DFT results

1. Cr3AsN (space group I4/mcm): r2SCAN ΔH_f -0.37 eV per atom
2. BeCdZn2P8 (space group C2, monoclinic): r2SCAN+rVV10 theoretical energy gap 1.34 eV